{"compound": "Th₂Ge", "space_group": "I4/mcm", "method": "DFT-PBEsol", "density of states N(E) averaged over approximately E_F ± 0.2 eV [states/eV per atom]": 0.731}
{"compound": "Ba₂CdSe₃", "space_group": "Pnma", "system": "In_Cd, 1 out of 8", "method": "DFT-HSE06", "remark": "doubtful: it includes the strain energy of another functional's geometry", "energy of substitution [eV]": 1.17}
{"compound": "InAl₂As₃", "space_group": "Cmc2₁", "system": "(100)-oriented surface, 12.3 Å thin film", "method": "SCAN+rVV10", "CBM depth below vacuum [eV]": 3.89}
{"compound": "BaSrTl4S4", "space_group": "P2/m", "method": "r²SCAN+rVV10", "polycrystalline shear wave velocity [km/s]": 1.589, "Θ_D (elastic) [K]": 169.5}
{"compound": "Y2AuZn", "space_group": "P4/mmm", "system": "neutral Y-on-Zn antisite, 32-atom cell, from the pure elements", "method": "DFT (LDA)", "remark": "doubtful: it includes the strain energy of another functional's geometry", "formation energy [eV]": 1.22}
{"compound": "wurtzite MgTe", "space_group": "P6₃mc", "system": "Ti_Mg, 1 out of 24", "method": "DFT-r2SCAN", "energy of substitution [eV]": 1.33}
{"compound": "YCoRuGe₂", "space_group": "I4̄m2", "system": "As_Ge, x_As = 25%", "method": "DFT-r2SCAN", "density of states N(E) averaged over approximately E_F ± 0.4 eV [states/eV per atom]": 0.416}
{"compound": "BiPO4", "space_group": "Cmcm", "system": "Se substituting for O (site 2 of 2), 6.25% Se", "method": "r²SCANh+SOC", "remark": "doubtful: the cell isn't fully relaxed", "theoretical largest gap near E_F [eV]": 3.745, "theoretical ε(lowest unoccupied) − ε(highest occupied) [eV]": 3.745, "experiment": "undoped BiPO4 (phase not stated): optical gap 4.2 eV (Tauc-type extrapolation, hydrothermal powder, UV-Vis diffuse reflectance)"}
{"compound": "KInTe₂", "space_group": "I4/mcm", "system": "(100)-oriented surface, 8.6 Å thin film", "method": "DFT-HSE06", "average nearest-neighbour interatomic distance [Å]": 3.008, "film thickness t from the outermost nuclear positions [Å]": 7.546, "shortest nearest-neighbor distance [Å]": 2.806}
{"compound": "MgHfZn", "space_group": "P4/nmm", "method": "BEEF-vdW", "softest optical mode frequency at q = 0 (negative if unstable) [cm-1]": 85.64}
{"compound": "RhSn₄", "space_group": "Ccce", "method": "DFT-r2SCAN", "formation enthalpy [eV per atom]": -0.21}
{"compound": "TiWNiCu", "space_group": "P4mm", "method": "DFT-PBEsol", "formation enthalpy [eV per atom]": -0.01}
{"compound": "ordered In₀.₈₇₅Al₀.₁₂₅As₀.₆₂₅Sb₀.₃₇₅", "space_group": "Pm", "system": "Te_As (site 1 of 5), 1 out of 10", "method": "r²SCAN+rVV10", "remark": "doubtful", "energy of substitution [eV]": 0.43}
{"compound": "YAl₃O₆", "space_group": "C2/c", "system": "(100)-oriented surface, 9.6 Å thin film", "method": "r²SCAN+D3(BJ)-ATM", "CBM depth below vacuum [eV]": 2.00}
{"compound": "Cs₂PbCrCl₆", "space_group": "I4/m", "system": "Sb_Pb, 1 out of 4", "method": "DFT-HSE06", "remark": "doubtful: the run may have ended in a false, metastable or unconverged electronic or spin state", "density of states N(E) averaged over approximately E_F ± 0.4 eV [states/eV per atom]": 0.110}
{"compound": "MgScHf", "space_group": "P4/nmm", "system": "(100)-oriented surface, 9.5 Å thin film", "method": "DFT-PBEsol", "density of states N(E) averaged over approximately E_F ± 0.2 eV [states/eV per atom]": 1.225}
{"compound": "Pb₃Sn₂S₄Se", "space_group": "Imm2", "method": "DFT-HSE06", "length of lattice vector a [Å]": 4.197, "unit-cell parameter b [Å]": 5.953, "length of lattice vector c [Å]": 21.24}
{"compound": "ordered Cd₀.₇₅Hg₀.₂₅S₀.₅Se₀.₅", "space_group": "R3m", "system": "(112̄0)-oriented surface, 8.4 Å thin film", "method": "DFT (LDA)", "IP [eV]": 5.83}
{"compound": "RbScSe₂O₆", "space_group": "P6₃mc", "system": "F_O (4-fold site), 1 out of 24", "method": "DFT-PBEsol", "total magnetization of the cell [μ_B]": 1, "largest local spin magnetic moment μ_spin [μ_B]": 0.189}
{"compound": "Pb4Se3Te", "space_group": "Imm2", "system": "Sb substituting for Pb (site 2 of 3), 1 in 16", "method": "DFT-PBEsol", "length of lattice vector a [Å]": 6.176, "unit-cell parameter b [Å]": 12.36, "length of lattice vector c [Å]": 6.192, "avg. dopant–NN distance (6 neighbors) [Å]": 2.994, "ΔV_atom/V_atom [%]": -0.665}
{"compound": "Hf₂VS₄Se₂", "space_group": "C2/m", "system": "sheet, 1 ML", "method": "r²SCAN+D3(BJ)", "theoretical electronic band gap [eV]": 0.00}
{"compound": "Ta₃Ru", "space_group": "Pm3̄n", "system": "Mn_Ru, 1 out of 8", "method": "DFT-r2SCAN", "density of states N(E) averaged over approximately E_F ± 0.4 eV [states/eV per atom]": 0.622}
{"compound": "Zr₃W₃N₄", "space_group": "C2", "system": "(100)-oriented surface, 15.7 Å thin film", "method": "DFT-HSE06", "density of states N(E) averaged over approximately E_F ± 0.2 eV [states/eV per atom]": 0.343}
{"compound": "As₁₄Au₂Te₁₉", "space_group": "P1", "system": "middle dopant–dopant configuration", "method": "PET-OMat-S (machine-learned potential)", "remark": "doubtful: it includes the strain energy of another functional's geometry", "pair interaction energy (negative = attractive) [eV]": -0.567}
{"compound": "In₄Ga₃P₃As₄", "space_group": "Cm", "system": "Zn_In (next to 3 As and 1 P), 1 out of 12", "method": "DFT-r2SCAN", "length of lattice vector a [Å]": 7.091, "unit-cell parameter b [Å]": 4.097, "length of lattice vector c [Å]": 23.73, "avg. dopant–NN distance (4 neighbors) [Å]": 2.415, "ΔV_atom/V_atom [%]": -1.385}
{"compound": "NbPd₄", "space_group": "I4/m", "system": "(100)-oriented surface, 9.4 Å thin film", "method": "WC", "remark": "doubtful: it includes the strain energy of another functional's geometry", "surface energy σ [J/m²]": 2.37}
{"compound": "CdCl₂", "space_group": "R3̄m", "system": "sheet, 3-layer", "method": "PBEsol+D3(BJ)", "remark": "doubtful", "directional harmonic mean hole mass ⟨1/m_h*⟩⁻¹ [mₑ]": 4.948}
{"compound": "Pd2Sn3", "space_group": "P63/mmc", "system": "(0001) surface, 19.5 Å film", "method": "DFT-r2SCAN", "surface energy σ [J/m²]": 0.88}
{"compound": "GeSiC", "space_group": "Cm", "system": "P substituting for C (site 1 of 2), 1 in 12", "method": "GFN1-xTB (tight binding)", "density of states N(E) averaged over approximately E_F ± 0.4 eV [states/eV per atom]": 0.129}
{"compound": "CaAg5F8", "space_group": "I-4", "system": "Cu substituting for Ag (4-fold site), 1 in 10", "method": "WC", "remark": "doubtful: the run may have ended in a false, metastable or unconverged electronic or spin state", "total magnetization of the cell [μ_B]": 0.000, "largest local spin magnetic moment μ_spin [μ_B]": 0.000}
{"compound": "InGaAlTe₃", "space_group": "Cm", "method": "rev-vdW-DF2", "theoretical electronic band gap [eV]": 0.96}
{"compound": "SnPtO₄", "space_group": "I4₁md", "system": "Fe_Pt, x_Fe = 25%", "method": "MS-B86bl", "total magnetization of the cell [μ_B]": 1.999, "largest local spin magnetic moment μ_spin [μ_B]": 1.492}